Simulation summary

Compound  Symmetry  System  Method  Remark  Result
Al6Ni3PtRh2  Pmm2, No. 25  biaxially strained by +4.5% in the (100) plane, cell otherwise fixed  PBEsol  -  N(E) within ~0.4 eV of EF 0.449 states/eV per atom; strain energy Es 57.49 meV atom⁻¹; direction-averaged in-plane stress σip (positive for tension) 14.69 GPa
Ga2NAs  Cm  -0.5% biaxial strain in the (001) plane  vdW-DF-cx  -  N(E) within ~0.4 eV of EF 0.088 states/eV per atom; strain energy Es 0.495 meV atom⁻¹; direction-averaged in-plane stress σip (positive for tension) -0.839 GPa
FeMnNiPt  Pmmm, No. 47  shear strain of +2.25% between the [100] and [010] directions  PBE  -  N(E) within ~0.4 eV of EF 0.878 states/eV per atom; maximum spin magnetic moment on a single atom 3.098 Bohr magnetons
Co6Ge6Mg  P6/mmm, No. 191  +3.6% uniaxial strain parallel to [11-20]  PBEsol  -  N(E) within ~0.4 eV of EF 0.630 states/eV per atom; strain energy Es 12.30 meV atom⁻¹; uniaxial stress (tension positive) 8.616 GPa
Mo3PtTe8  Pmm2, No. 25  under biaxial strain of -0.75% in the (010) plane  LDA  -  N(E) within ~0.4 eV of EF 0.378 states/eV per atom
Ga3Ge2S8Sc  C222, No. 21  -  PBE  -  N(E) within ~0.4 eV of EF 0.208 states/eV per atom
AlCHfV  P-3m1, No. 164  P-3m1-ordered, unlike-pair fraction 25%  LDA (VWN)  -  N(E) within ~0.4 eV of EF 0.538 states/eV per atom
In6N5P  P3m1, No. 156  -  PBEsol  doubtful  N(E) within ~0.4 eV of EF 0.064 states/eV per atom